Computed values

Calculations on the reaction Si-H* + ZrI4 → Si-ZrI3* + HI (ligand exchange on a hydrogen-ended surface) on Si(100)-(2×1), with one H on each dimer atom (1.18 nm² cell) with r2SCAN+rVV10 (remark: so low a frequency is only rough) yield a lower limit of the transition-state imaginary vibrational frequency of 79 cm-1.